First-principles data

According to transition-state theory on RPBE//r²SCAN+rVV10, the etch step (*C)3Si(OH) + HF(g) + HF(g) → (*C)2SiF(OH) + *CH + HF(g) (HF breaking the Si-C back bond, with a second HF as the proton's relay) on OH-terminated 4H-SiC(0001) (one OH per surface Si atom) (lateral cell size: 0.98 nm²) (remark: r2SCAN+rVV10 missed its lab check on barriers; on the hexagonally stacked one of this polytype's two terraces) has a log10 of the rate constant in s⁻¹ for passage from the adsorbed state through the TS at 25 °C of -47.5, a log10 of the rate constant in s⁻¹ for passage from the adsorbed state through the TS at 250 °C of -21.8 and a log10 of the rate constant in s⁻¹ for passage from the adsorbed state through the TS at 600 °C of -8.1.
According to transition-state theory on RPBE//r²SCAN+rVV10, the reaction N2H4(g) → N2H3* + H* (dissociative adsorption; N2H3 goes to the Ga adatom and H to the N rest atom) at an adatom and the nearest rest atom (bare Ga and bare N) on clean GaN(000-1)-2×2 with Ga adatoms (1.05 nm² cell) (remark: r2SCAN+rVV10 missed its lab check on barriers) has a common logarithm of the rate constant in s⁻¹ for the adsorbed reactant to cross the barrier at 700 °C of 11.5, a common logarithm of the rate constant in s⁻¹ for the adsorbed reactant to cross the barrier at 900 °C of 11.8 and a common logarithm of the rate constant in s⁻¹ for the adsorbed reactant to cross the barrier at 1100 °C of 12.0.